MnP-type PtGe [Pnma], (001) surface
functional: GGA-PBEsol
E_surf: 1.25 J/m2